Crystal	Space group	Functional	Energy of formation [eV/atom]
monoclinic GaNbO4	C2/m	r2SCAN+rVV10	-2.60
tetragonal ScZrNi4B4C2	P4mm	DFT-r2SCAN	-0.52
NaNbTe2	P63/mmc	DFT-r2SCAN	-0.76
rhombohedral MnNi4Al2Si	R-3m	DFT-r2SCAN	-0.53
orthorhombic Cr2RuB12	Pnnm	DFT-r2SCAN	-0.20
orthorhombic HfNb8Cd9	Amm2	DFT-r2SCAN	0.05
monoclinic W6O15N	Cm	DFT-r2SCAN	-2.15
orthorhombic BaCaSn	Pnma	DFT-HSE06	-0.77